Computed values

We ran DFT (PBEsol) on ordered In0.4Ga0.6N (space group I-4m2) and found that its E_f is -0.3 eV per atom.
We ran r2SCAN meta-GGA on Cr2Fe3CoGa2C2 (space group Fmmm) and found that its crystal density is 7.276 g/cm³, its mean nearest-neighbour distance is 2.060 Å, its lattice parameter along the a axis is 7.559 Å, its b is 7.597 Å, its c is 7.853 Å and its average distance from Co to its 2 nearest neighbors is 1.871 Å.